Calculated properties

Task: estimate the r²SCAN+rVV10 result for the (11-22) Bi2InAu2 surface (P63/mmc).
Answer: work function 4.2 eV